Q: What does LDA give for ZnSnO2 in P4mm (remark: doubtful: the cell is unstable against strain in DFT)?
A: The elastic constant C11 is 109.7 GPa, the elastic constant C12 is 102.7 GPa, the elastic constant C13 is 16.04 GPa, the elastic constant C33 is 24.47 GPa and the elastic constant C44 is -5.60 GPa.

Task: estimate the SevenNet-l3i5+D3(BJ) (machine-learned potential) result for Li3AgH4 in R-3m.
Answer: elastic constant C11 34.66 GPa, elastic constant C12 79.74 GPa, elastic constant C13 2.87 GPa, elastic constant C33 72.89 GPa and elastic constant C44 -161.2 GPa